DFT results

[DFT-PBEsol] tetragonal cesium silver indium arsenide CsAg₂In₂As₃ (P4̄m2, no. 115), (001)-plane biaxial strain: +1.5%, cell clamped out of plane: E_strained − E_unstrained = 2.540 meV atom⁻¹, mean in-plane normal stress in the tension-positive convention = 1.001 GPa
[DFT-PBEsol] rhombohedral AsGa₅P₄ (R3m, no. 160), +4.5% [0001]/[11̄00] shear strain: E_strained − E_unstrained = 5.741 meV atom⁻¹, shearing stress = 1.905 GPa
[MACE-MPA-0 (machine-learned potential)] trigonal AlB₂GaN₄ (P3m1, no. 156), (0001)-plane biaxial strain: +1.5%, cell clamped out of plane: E_strained − E_unstrained = 6.599 meV atom⁻¹, mean in-plane normal stress in the tension-positive convention = 8.155 GPa
[CHGNet 0.3.0 (machine-learned potential)] trigonal scandium indium nitride Sc₂InN₃ (P3̄m1, no. 164), +1% isotropic strain within the (0001) plane: E_strained − E_unstrained = 1.905 meV atom⁻¹, mean in-plane normal stress in the tension-positive convention = 2.548 GPa
[PET-MAD-S 1.6 (machine-learned potential)] rhombohedral tantalum titanium vanadium carbide Ta₃Ti₂V₂C₇ (R3̄m, no. 166), (112̄0)-plane biaxial strain: +1.5%, cell clamped out of plane: E_strained − E_unstrained = 7.748 meV atom⁻¹, mean in-plane normal stress in the tension-positive convention = 7.842 GPa
[PET-OMat-S+D3(BJ) (machine-learned potential)] AlN₂P, 2D slab, -0.8% equibiaxial in-plane strain: E_strained − E_unstrained = 2.367 meV atom⁻¹, average in-plane stress (tensile positive) = -2.569 N/m
[GFN1-xTB (tight binding)] GeSn7 (P-43m), -0.8% uniaxial strain along [110]: E_strained − E_unstrained = 0.378 meV atom⁻¹, uniaxial stress (+ tensile, − compressive) = -0.438 GPa
[DFT (LDA)] rhombohedral AsIMg₂ (R3m, no. 160), +3% isotropic strain within the (0001) plane: E_strained − E_unstrained = 13.39 meV atom⁻¹, mean in-plane normal stress in the tension-positive convention = 2.216 GPa
[rigid-ion Morse (force field)] tetragonal Ba₂O₈Si₂Ti (P4bm, no. 100), -0.75% isotropic strain within the (100) plane: E_strained − E_unstrained = 0.653 meV atom⁻¹, mean in-plane normal stress in the tension-positive convention = -0.969 GPa
[PET-OMat-S+D3(BJ) (machine-learned potential)] trigonal Hf₅S₂Se₈ (P3̄m1, no. 164), -1.5% isotropic strain within the (0001) plane: E_strained − E_unstrained = 4.774 meV atom⁻¹, mean in-plane normal stress in the tension-positive convention = -2.152 GPa
[PET-MAD-S 1.6 (machine-learned potential)] rhombohedral indium gallium oxide In₃GaO₆ (R3, no. 146), +2.4% isotropic strain within the (112̄0) plane: E_strained − E_unstrained = 11.05 meV atom⁻¹, mean in-plane normal stress in the tension-positive convention = 6.033 GPa
[SevenNet-0+D3(BJ) (machine-learned potential)] hexagonal SSeW (P6̄m2, no. 187), -2.25% [112̄0] uniaxial strain, lateral dimensions fixed: E_strained − E_unstrained = 5.143 meV atom⁻¹, uniaxial stress (+ tensile, − compressive) = -3.958 GPa
[DFT-PBE] tetragonal AlAs₂In₂Sb (I4̄m2, no. 119), (001)-plane biaxial strain: -3%, cell clamped out of plane: E_strained − E_unstrained = 19.76 meV atom⁻¹, mean in-plane normal stress in the tension-positive convention = -3.807 GPa
[PET-OMAD-S (machine-learned potential)] W3Mo2 (C2/m), +2% biaxial strain in the (010) plane: E_strained − E_unstrained = 15.91 meV atom⁻¹, mean in-plane normal stress in the tension-positive convention = 7.921 GPa
[GFN1-xTB (tight binding)] Ga5As4Sb (R3m), -1.2% uniaxial strain along [0001]: E_strained − E_unstrained = 1.055 meV atom⁻¹, uniaxial stress (+ tensile, − compressive) = -1.120 GPa
[PET-OMat-S+D3(BJ) (machine-learned potential)] trigonal indium gallium selenide In₃GaSe₄ (P3m1, no. 156), uniaxial strain ∥ [11̄00]: +2.4%: E_strained − E_unstrained = 2.730 meV atom⁻¹, uniaxial stress (+ tensile, − compressive) = 1.292 GPa
[PET-OMAD-S (machine-learned potential)] thallium bromide TlBr, 2D slab, +1.6% equibiaxial in-plane strain: E_strained − E_unstrained = 2.493 meV atom⁻¹, average in-plane stress (tensile positive) = 0.457 N/m
[PET-OMAD-S+D3(BJ) (machine-learned potential)] indium phosphide InP, (001)-plane biaxial strain: +1%, cell clamped out of plane: E_strained − E_unstrained = 2.314 meV atom⁻¹, mean in-plane normal stress in the tension-positive convention = 1.442 GPa
[SevenNet-0 (machine-learned potential)] wurtzite CdTe, +0.5% isotropic strain within the (0001) plane: E_strained − E_unstrained = 0.318 meV atom⁻¹, mean in-plane normal stress in the tension-positive convention = 0.279 GPa
[MACE-MPA-0 (machine-learned potential)] trigonal AsB₃In₃P₅ (P3m1, no. 156), uniaxial strain ∥ [0001]: +1%: E_strained − E_unstrained = 0.725 meV atom⁻¹, uniaxial stress (+ tensile, − compressive) = 1.209 GPa
[PET-OMat-S (machine-learned potential)] hexagonal intermetallic Ru₃Co (P6̄m2, no. 187), +2% isotropic strain within the (0001) plane: E_strained − E_unstrained = 15.71 meV atom⁻¹, mean in-plane normal stress in the tension-positive convention = 9.267 GPa
[PET-OMAD-S (machine-learned potential)] tetragonal SSe₂TeZn₄ (I4̄, no. 82), uniaxial strain ∥ [100]: +0.75%: E_strained − E_unstrained = 0.182 meV atom⁻¹, uniaxial stress (+ tensile, − compressive) = 0.350 GPa
[EAM (force field)] monoclinic intermetallic AlW₃Mo₄ (P2, no. 3), +2.4% [010]/[100] shear strain: E_strained − E_unstrained = 2.922 meV atom⁻¹, shearing stress = 2.428 GPa
[GFN1-xTB (tight binding)] trigonal MoS₂Se₂W (P3m1, no. 156), +2% isotropic strain within the (0001) plane: E_strained − E_unstrained = 8.497 meV atom⁻¹, mean in-plane normal stress in the tension-positive convention = 3.598 GPa
[PET-OMat-S (machine-learned potential)] rhombohedral BiMn₂O₆Sb (R3, no. 146), +2.25% isotropic strain within the (0001) plane: E_strained − E_unstrained = 9.119 meV atom⁻¹, mean in-plane normal stress in the tension-positive convention = 4.715 GPa
[SevenNet-l3i5 (machine-learned potential)] monoclinic indium gallium aluminum arsenide In₂GaAl₃As₆ (Cm, no. 8), +1% isotropic strain within the (010) plane: E_strained − E_unstrained = 1.738 meV atom⁻¹, mean in-plane normal stress in the tension-positive convention = 1.083 GPa
[PET-OMat-S (machine-learned potential)] cubic intermetallic TaNbCo₄ (F4̄3m, no. 216), -2.4% [001] uniaxial strain, lateral dimensions fixed: E_strained − E_unstrained = 8.311 meV atom⁻¹, uniaxial stress (+ tensile, − compressive) = -9.009 GPa
[WC] rutile O₂Ti, +1.5% isotropic strain within the (001) plane: E_strained − E_unstrained = 5.245 meV atom⁻¹, mean in-plane normal stress in the tension-positive convention = 5.351 GPa
[PET-OMAD-S (machine-learned potential)] SiO2 (Cc), -4.5% uniaxial strain along [100]: E_strained − E_unstrained = 4.546 meV atom⁻¹, uniaxial stress (+ tensile, − compressive) = -2.199 GPa
[PET-MAD-S 1.6 (machine-learned potential)] rhombohedral AlF₃, +0.75% [11̄00]/[112̄0] shear strain: E_strained − E_unstrained = 0.153 meV atom⁻¹, shearing stress = 0.605 GPa
[PET-MAD-S 1.6 (machine-learned potential)] tetragonal FO₂Ta (P4₂/mmc, no. 131), -2.4% isotropic strain within the (100) plane: E_strained − E_unstrained = 33.37 meV atom⁻¹, mean in-plane normal stress in the tension-positive convention = -15.89 GPa
[PET-OMat-S (machine-learned potential)] monoclinic Ge₅Si₂Sn₅ (Cm, no. 8), +3.6% [100]/[010] shear strain: E_strained − E_unstrained = 4.241 meV atom⁻¹, shearing stress = 1.343 GPa